Calculated properties

r2SCAN+rVV10 predicts that P63/mmc Hf3Al3C5(0001) on P63mc Ru7B3(10-10) has a work of separation per unit area of 4.05 J m⁻², a closest atomic contact across the interface of 2.28 Å and a junction contact potential of -1.65 eV.
r2SCAN+rVV10 with HSE06 band edges predicts that the cubic Ho2O3(100)/monoclinic TiS3(001) interface (remark: 4f levels left out) has a barrier height for holes going from Ho2O3 to TiS3 of -0.29 eV and a barrier height for electrons going from TiS3 to Ho2O3 of 4.16 eV.
r2SCAN with HSE06 band edges gives an InNi electrode on a-Al2O3 (remark: a learned potential made the glass; doubtful) a hole barrier height of 4.383 eV.
r2SCAN+rVV10 predicts that I-42m Cu2CdSnS4(001) on P-43m Cu3VS4(100) has a closest atomic contact across the interface of 2.26 Å.
r2SCAN+rVV10 with HSE06 band edges gives Pm-3n V3Si(111) on P63/mmc WSe2(0001) (remark: this method failed a lab check: a barrier's change between two metals on one substrate) an electron barrier height of 0.82 eV and a hole barrier height of 0.60 eV.
r2SCAN+rVV10 with HSE06 band edges gives Sn(100) on MgO(001) (rock salt structure) an electron barrier height of 3.49 eV.
r2SCAN+rVV10 with HSE06 band edges predicts that the Cd(0001)/1L arsenene contact (remark: this method failed a lab check: a barrier's change between two contacts, against spectra) has an electron barrier height of 0.488 eV and a hole barrier height of 1.617 eV.
r2SCAN with hybrid band edges gives the a-Ta0.9Pr0.1O2.4/Si insulator-semiconductor interface (remark: a learned potential made the glass; this method failed its lab check; 4f levels left out) a ΔEc (Ta0.9Pr0.1O2.4 relative to Si) of 0.702 eV and a ΔEv (hole barrier) of 3.762 eV.
r2SCAN+rVV10 predicts that a tetragonal Sr3SiO5(101)/monoclinic V2O5(001) junction has a work of separation per unit area of 1.07 J m⁻², a closest atomic contact across the interface of 1.64 Å and a dipole potential step across the interface of -2.41 eV.
r2SCAN+rVV10 with HSE06 band edges gives Fm-3m Li2S(110) on Pnma GdScO3(001) (remark: 4f levels left out) a barrier height for holes going from Li2S to GdScO3 of 1.21 eV and a barrier height for electrons going from GdScO3 to Li2S of -0.74 eV.
r2SCAN with HSE06 band edges predicts that Fe3Ti on amorphous Al2O3 (remark: a learned potential made the glass; doubtful) has a hole barrier height of 4.256 eV.
r2SCAN gives the NiSi2/diamond(111) contact an interfacial energy of 2.89 J m⁻².